Calculated properties

r2SCAN run on C3HfNbTa (space group #107), Ti_Nb, 1 in 5 finished: a = 3.194 Å, lattice parameter c = 13.53 Å, mean dopant-site bond length (CN = 6) = 2.236 Å, per-atom volume change ΔV/V_0 = -0.466 %
r2SCAN+D3(BJ)-ATM run on O3SZr2 (space group #31) (remark: doubtful: the cell and its end members may not have kept one structure) finished: ZrO2–ZrS2 mixing energy (Pnma endmembers as reference) = 143.8 meV per atom